First-principles data

hexagonal gadolinium oxide in P-3m1, trigonal, (0001)-plane biaxial strain: -1% | DFT (PBEsol) | largest atomic spin magnetic moment 6.777 μB | strain energy per atom 2.500 meV/atom | average in-plane stress (tensile positive) -2.885 GPa
Zr3Si5C4Ge4 in P3m1, trigonal, pressurized to 5 GPa | LAK | mean density of states in a window of roughly ±0.4 eV centred on E_F 0.203 states/eV per atom
GeSi3 in P-4m2 | GW (G0W0 from PBEsol) | calculated E_g^dir 1.104 eV
Al7Cu3Co4 in P3m1, trigonal | DFT (PBEsol) | mean density of states in a window of roughly ±0.4 eV centred on E_F 0.658 states/eV per atom | spin polarisation near the Fermi level -30.21 % | largest atomic spin magnetic moment 1.076 μB